First-principles data

Within PET-MAD-S 1.6 (machine-learned potential), ordered Al$_{0.75}$In$_{0.25}$N [#38] is found to have a bulk modulus of 178 GPa.
Within optPBE-vdW, the (010) CoGa$_2$ surface [#70] (film 4.3 angstroms in thickness) (remark: doubtful: it includes the strain energy of another functional's geometry) is found to have a surface energy of 1.27 J/m2.
the (110) IrGaGe$_2$ surface [#63] (film 7.1 angstroms in thickness) was studied in r2SCAN, where its mean distance to the nearest neighbour equals 2.456 Å, its distance between the film's outermost nuclei equals 6.004 Å and its shortest distance between two atoms equals 2.410 Å.
Within SG4, Sc2C [P-3m1] is found to have a density of states within about 0.4 eV of the Fermi level of 0.833 states/eV per atom.
ScInZnSe$_3$ [#63] was studied in PBEsol, where its calculated widest gap near the Fermi level equals 1.019 eV and its calculated gap between filled and empty levels equals 1.019 eV.
Within r2SCAN, a neutral Sb interstitial in Ta2Ir2AlSb [Fdd2] (24-atom cell, from the pure elements) is found to have a formation energy of 3.76 eV.
S substituting for Se in Mg$_2$CuGaSe$_4$ [#121] (substituted fraction x = 1/20) was studied in HSE06, where its lattice constant a equals 5.795 Å, its lattice constant c equals 11.48 Å, its mean distance from the doped site to its 4 nearest neighbours equals 2.400 Å and its change in volume per atom equals -0.768 %.
Ti$_5$Ru$_6$Sb [#71] was studied in PBEsol (remark: without LO-TO splitting), where its highest zone-center phonon equals 328 cm-1.
The (010) surface of Cs2PdAuO4 [Amm2] (13.0 Å film) was studied in r2SCAN+D3(BJ), where its surface energy equals 0.27 J/m2.
Ga substituting for Al in Hf2Ir2CoNiAl2 [P-4m2] (12.5% Ga) was studied in r2SCAN (remark: doubtful), where its density of states within about 0.4 eV of the Fermi level equals 0.334 states/eV per atom, its spin polarisation near the Fermi level equals 36.36 %, its net spin moment of the cell equals 4.379 μB and its largest spin moment on one atom equals 1.397 μB.
the (11$\bar{2}$0) RhCo$_3$Pt surface [#160] (film 5.2 angstroms in thickness) was studied in PBEsol, where its work function equals 4.78 eV.
the (110) MnFeGa surface [#107] (film 5.5 angstroms in thickness) was studied in PBEsol (remark: doubtful), where its mean distance to the nearest neighbour equals 2.386 Å, its distance between the film's outermost nuclei equals 4.238 Å and its shortest distance between two atoms equals 2.327 Å.